Calculated properties

crystal  symmetry  method  result
VIrAl2  P4/mmm  DFT (PBEsol)  formation energy -0.5 eV per atom
rhombohedral B1 In1 P2  R3m, No. 160  DFT (PBEsol)  lowest optical phonon at the zone centre (negative if imaginary) 81.69 cm⁻¹